YRu4P2 (P42/mnm), (001) surface, 3.7 Å film by HSE06 hybrid DFT → calculated E_gap 0.0 eV
AuInSTe (Cm, No. 8) by PBEsol+D3(BJ) → calculated E_gap 0.0 eV